- Ca8Ga12O25(O2) (space group R3m): r2SCAN self-trapped hole (STH) binding energy 1.53 eV, depth of the hole polaron level 3.07 eV, depth of the small hole polaron state localised on oxygen 3.07 eV